Computed values

r2SCAN+rVV10 predicts that one He atom in a-BN (sp²) (at rest in the lowest-energy site of one cell, centered 2.76 Å from the nearest atom of the pristine glass, shortest contact He–B 2.76 Å) (remark: the glass is a bond-switching model) has a net Bader charge of the helium atom of -0.02 e, a greatest distance moved by any atom of the glass of 0.02 angstrom and a strain energy stored in the glass of 0.00 eV.
r2SCAN+rVV10 predicts that one He atom in vitreous HfSiO₄ (at rest in the lowest-energy site of one cell, centered 3.36 Å from the nearest atom of the pristine glass, shortest contact He–O 3.36 Å) (remark: a learned potential made the glass) has a net Bader charge of the helium atom of -0.01 e, a greatest distance moved by any atom of the glass of 0.02 angstrom and a strain energy stored in the glass of 0.00 eV.
r2SCAN+rVV10 predicts that one He atom in vitreous Al₃O₃N (TS at one cell's bottleneck, 5 Al/1 N/4 O ring, center 1.67 Å from nearest undisplaced glass atom, min. contact He–O 1.93 Å) (remark: a learned potential made the glass) has a net Bader charge of the helium atom of -0.06 e, a greatest distance moved by any atom of the glass of 0.33 angstrom and a strain energy stored in the glass of 0.47 eV.
r2SCAN+rVV10 predicts that one He atom in vitreous ZrSiO₄ (at rest in the lowest-energy site of one cell, centered 2.71 Å from the nearest atom of the pristine glass, shortest contact He–O 2.72 Å) (remark: a learned potential made the glass) has a net Bader charge of the helium atom of -0.02 e, a greatest distance moved by any atom of the glass of 0.02 angstrom and a strain energy stored in the glass of 0.00 eV.
r2SCAN+rVV10 gives one He atom in amorphous SiO2 (at one cell's lowest site, centred 3.23 Å from the nearest atom of the undisturbed glass, closest contact He to O 3.23 Å, at rest) (remark: a learned potential made the glass) a net Bader charge of the helium atom of 0.00 e, a greatest distance moved by any atom of the glass of 0.02 angstrom and a strain energy stored in the glass of 0.00 eV.